formula & symmetry & method & relative permittivity ε_r (static, AMSET input) & effective polar optical phonon energy ħω_po [meV] \\
\hline
PtI2 (platinous iodide) & R-3 & phonons at Γ and the response to a field (r2SCAN) & 7.3 & 12 \\